Simulation summary

At the DFT-r2SCAN level, SiSr2Zn3 (Fmmm, No. 69) shows a bulk modulus B of 45 GPa.
At the r²SCAN with spin–orbit coupling level, Fe8Ta3Zr (R3m, No. 160) shows an anisotropy constant K of -0.80 MJ/m³, a magnetic anisotropy ΔE of -0.10 meV per magnetic atom and a total spin magnetisation (μ₀M_spin) of 1.12 T.
At the DFT-r2SCAN level, MgNiIn2 (Cmcm) shows an E_form of -0.18 eV per atom.
At the DFT-r2SCAN level, Ag2AlZn8 (C2/m, No. 12) shows a principal EFG component Vzz at the Ag site of -1.12 ×10²¹ V/m², a quadrupole asymmetry parameter for silver of 0.07, a principal EFG component Vzz at the Al site of 0.60 ×10²¹ V/m², a quadrupole asymmetry parameter for aluminum of 0.73, a size of the Al NMR quadrupolar coupling CQ of 2.14 MHz and a highest pure quadrupole resonance frequency of aluminum of 0.592 MHz.
At the DFT-HSE06 level, CdMgO2 (Pmmn, No. 59) shows a calculated band gap of 2.55 eV.
According to r²SCAN+rVV10 shifted to the HSE06 gap, C5H8ClNO3 (P212121) has a refractive index in the long-wavelength limit of 1.59, an electronic part of the relative permittivity (εel) of 2.54, a RI at 589 nm of 1.61, a double refraction at long wavelengths of 0.047, a Δn(589 nm) of 0.049 and a reciprocal dispersive power of 55.
According to DFT-r2SCAN, F6SrTc (R-3m, No. 166) has a ΘCW of -0.43 K.
At the DFT-r2SCAN level, PdRhZr6 (R-3, No. 148) shows a Drude plasma energy ħΩ_p of 3.13 eV, an RMS Fermi velocity of 2.82 ×10⁵ m/s, an electrical resistivity times electron MFP of 15.4 ×10⁻¹⁶ Ω m², a minimum plasma frequency of 3.09 eV, a maximum plasma energy ħω_p of 3.22 eV and a ρλ along the most favorable axis of 14.9 ×10⁻¹⁶ Ω m².
According to DFT-r2SCAN, TmCr4Al8 (I4/mmm) has a mean Bader charge on thulium atoms of 1.52 e, a mean Bader charge on chromium atoms of -0.56 e and a mean Bader charge on aluminum atoms of 0.09 e.
According to DFT-r2SCAN, Ag3Ca2InZn4 (P-4m2, No. 115) has an ε2^inter(0.5 eV) of 126, an ε2^inter(0.75 eV) of 53, an ε2^inter(1 eV) of 26, an ε2^inter(1.25 eV) of 22, an ε2^inter(1.5 eV) of 20 and an ε2^inter(2 eV) of 7.3.
At the DFT-r2SCAN level, Au3Ca4Sn (Pmm2, No. 25) shows an ε2^inter(0.5 eV) of 45, an ε2^inter(0.75 eV) of 37, an ε2^inter(1 eV) of 28, an ε2^inter(1.25 eV) of 20, an ε2^inter(1.5 eV) of 13 and an ε2^inter(2 eV) of 11.
According to DFT-r2SCAN, CeIrPtSi2 (P4/nmm, No. 129) has a DOS(EF) of 0.44 per eV per atom.
At the DFT-r2SCAN level, Ca2SnZn2 (Immm, No. 71) shows a small-sphere absorption in water over the 400–700 nm range of 18 μm²/μm³ and a small-sphere absorption in water over the 700–1350 nm range of 4.1 μm²/μm³.
According to r²SCAN+rVV10, Cs3Mo2NaS8 (P-3m1, No. 164) has a valence-band hole effective mass within the ab plane of 1.5 mₑ and a hole effective mass along the c axis of 3.9 mₑ.
At the DFT-r2SCAN level, HfMg5Pd6 (Immm, No. 71) shows a D(EF) with spin-orbit interaction of 0.43 per eV per atom.
According to DFT-r2SCAN, AlPt4Zn3 (I4/mmm, No. 139) has a cell volume per atom of 14.2 Å3/atom.